First-principles data

An O atom (bonded to 1 In and 2 Ga; 3.90 Å from the defect) at interstitial H (charge +1; as a hydroxyl; nearest metals Ga at 2.5 Å, Zn at 2.5 Å, Ga at 2.7 Å, Ga at 3.4 Å and In at 3.4 Å) in a-InGaZnO₄ (cooling rate 270 K/ps) was studied in DFT-r2SCAN (remark: not checked against measurements; a learned potential made the glass; without the cell's charged background, about 0.2 eV higher per unit of positive charge; with the core hole its sign may differ), where its initial-state O 1s core-level binding energy shift relative to the O average in the defect-free film equals 0.21 eV and its initial-state ΔBE(O 1s) vs. the same atom without the defect equals 0.18 eV.